formula & symmetry & case & theory & result \\
\hline
tetragonal ScPb$_{2}$TaO$_{6}$ & P4/mmm & - & SevenNet-0 (machine-learned potential) & lowest zone-centre optic mode frequency (negative when imaginary) -154.4 cm⁻¹ \\
cubic Ni$_{3}$S$_{4}$ & Fd$\bar{3}$m & uniaxial [111] strain of +3% & PET-OMat-S (machine-learned potential) & energy difference ΔE with respect to the unstrained lattice 5.039 meV per atom; uniaxial stress (tension positive) 3.791 GPa \\